First-principles data

r²SCAN gives Ag3NbSe4 in P-42m (remark: doubtful: it includes the strain energy of another functional's geometry) a total-energy difference E − E(ordered P-43m) of 68.97 meV/atom.